Calculated properties

According to r²SCAN, PbZrGeO5 (#15) has an energy offset between the first and second valence bands of 0.70 eV.
At the r²SCAN level, HfAuZn (P63/mmc) shows a mean Hf Bader volume of 13.6 Å^3, a mean Au Bader volume of 24.6 Å^3 and a mean Zn Bader volume of 15.5 Å^3.
At the r²SCAN level, BaSr2In6 (#191) shows a C_abs/V of a small sphere in water (400–700 nm) of 15 μm²/μm³ and a C_abs/V of a small sphere in water (700–1350 nm) of 7.1 μm²/μm³.
According to r²SCAN, RhInGa2 (#63) has a Fermi-level density of states of 0.29 per eV per atom.
At the r²SCAN level, CaMg9Ga3 (#12) shows an elastic stiffness C44 of 31.3 GPa, an elastic stiffness C55 of 19.9 GPa, an elastic stiffness C66 of 21.3 GPa, an elastic stiffness C15 of 0.5 GPa, an elastic stiffness C25 of -4.9 GPa and an elastic stiffness C35 of 0.8 GPa.
According to r2SCAN+rVV10, PbBAsS4 (#4) has a mean Pb Bader volume of 25.3 Å^3, a mean B Bader volume of 3.9 Å^3, a mean As Bader volume of 19.8 Å^3 and a mean S Bader volume of 27.3 Å^3.
According to r²SCAN, Cu8GaAl2 (C2/m) has an elastic stiffness C44 of 87.2 GPa, an elastic stiffness C55 of 25.4 GPa, an elastic stiffness C66 of 91.4 GPa, an elastic stiffness C15 of -28.7 GPa, an elastic stiffness C25 of 10.9 GPa and an elastic stiffness C35 of 18.0 GPa.
According to r2SCAN+rVV10, Rb2MgNp2Se6 (#12) has an electron density-of-states effective mass of 25 m₀, a conduction-band effective DOS at 300 K of 3.1e+21 per cm³, a CB1–CB2 separation within the CBM spin channel of 0.00 eV, a hole effective mass of 4.0 m₀, a hole density-of-states effective mass of 7.4 m₀ and an effective valence band density of states (300 K) of 5.1e+20 per cm³.
At the r²SCAN level, Gd4O4(BO3)Cl (P21/c) shows a formation energy from the elements of -3.50 eV per atom.
According to r²SCAN, Mo2Rh6Pt (#69) has an absorptive part of the interband relative permittivity at 0.5 eV of 174, an absorptive part of the interband relative permittivity at 0.75 eV of 118, an absorptive part of the interband relative permittivity at 1 eV of 90, an absorptive part of the interband relative permittivity at 1.25 eV of 75, an absorptive part of the interband relative permittivity at 1.5 eV of 58 and an absorptive part of the interband relative permittivity at 2 eV of 45.
According to r²SCAN, Nb3TeS (#11) has an orbital-resolved DOS at E_F for Nb 4d (eV⁻¹ per Nb atom) of 0.80, an orbital-resolved DOS at E_F for Te 5s (eV⁻¹ per Te atom) of 0.014, an orbital-resolved DOS at E_F for Te 5p (eV⁻¹ per Te atom) of 0.12 and an orbital-resolved DOS at E_F for S 3p (eV⁻¹ per S atom) of 0.11.
At the r²SCAN level, Ba4Zn2Al3 (#12) shows a G of 16.4 GPa, a Young's modulus E of 40.1 GPa, a ν of 0.22, a density of 4.34 g cm⁻³, a modulus of hydrostatic compression of 23.6 GPa and an A^U of 0.51.
According to r²SCAN, iridium-193 Mössbauer spectra of ScNiIrSi3 (#139) has an Ir IS vs. Ir metal of 0.16 mm/s.
At the r²SCAN level, CuAl2-type Fe2B shows a mean Fe Bader volume of 9.7 Å^3 and a mean B Bader volume of 8.1 Å^3.
According to r2SCAN+rVV10, ZrW2O8 (P-3m1) (remark: elastically unstable) has an elastic stiffness C11 of 103 GPa, an elastic stiffness C12 of 108 GPa, an elastic stiffness C13 of 34.4 GPa, an elastic stiffness C33 of 10.8 GPa, an elastic stiffness C44 of 7.8 GPa and an elastic stiffness C14 of 22.2 GPa.
According to r²SCAN, Y2MnRh3Ge4 (#115) has a formation energy from the elements of -0.81 eV per atom.